At the r2SCAN+rVV10 level, an isolated slab with 10 metal-atom layers built from bulk ferroelectric Pca21 HfO2 in the (101) orientation (uncapped clean surfaces, c-axis polar) (remark: the same calculation in HSE06 missed its lab check; it may have no barrier to the lower form; only metastable; the k-mesh can miss a band edge) shows an ionisation energy (from the bulk band edge, polarization's positive face) of 4.91 eV and an ionisation energy (from the bulk band edge, polarization's negative face) of 8.47 eV.
At the one-shot HSE06 on r2SCAN+rVV10 orbitals and geometries level, a free-standing (101) film of 5 cation layers cut from non-polar orthorhombic (Pbcn) ZrO2 (indexed on a 5.0 × 5.6 × 5.2 Å cell, bare) (remark: not checked against measurements; the Pbcn crystal isn't quite a minimum; the film left that phase as it relaxed, and what it became depends on the search; the k-mesh can miss a band edge) shows an ionisation energy (face with the higher vacuum level) of 7.74 eV, an ionisation energy (face with the lower vacuum level) of 6.80 eV, an electron affinity (face with the higher vacuum level) of 2.71 eV, an electron affinity (face with the lower vacuum level) of 1.77 eV and a calculated band gap (counting any surface states) of 5.03 eV.